{"formula": "Al2BaO6Sn", "sg": "R32", "case": "at 5 GPa", "xc": "WC", "remark": "doubtful: the gap is so narrow that the bands may be inverted", "conduction-band effective mass [m_e]": 0.19}
{"formula": "Al3B5N8", "sg": "Imm2", "case": "at 1.5 GPa", "xc": "rev-vdW-DF2", "conduction-band effective mass [m_e]": 0.91}
{"formula": "OP2Si2", "sg": "Cmc21", "case": "-1% biaxial strain in the (001) plane", "xc": "PBE", "conduction-band effective mass [m_e]": 0.46}
{"formula": "ordered Mg0.5Zn0.5O", "sg": "P-6m2", "case": "-1.5% biaxial strain in the (10-10) plane", "xc": "PBEsol", "conduction-band effective mass [m_e]": 0.24}
{"formula": "AsClO4Y4", "sg": "P2/m", "case": "-1% uniaxial strain along [010]", "xc": "r2SCAN", "conduction-band effective mass [m_e]": 0.69}
{"formula": "Mg2GaAl3O8", "sg": "C2/m", "case": "-0.8% biaxial strain in the (100) plane", "xc": "PBE", "conduction-band effective mass [m_e]": 0.34}
{"formula": "O4Sn3Zn", "sg": "P4mm", "xc": "rVV10", "remark": "doubtful", "conduction-band effective mass [m_e]": 0.72}
{"formula": "ordered Mg0.25Cd0.25Zn0.5O", "sg": "Pm", "case": "+0.8% biaxial strain in the (001) plane", "xc": "LDA", "conduction-band effective mass [m_e]": 0.14}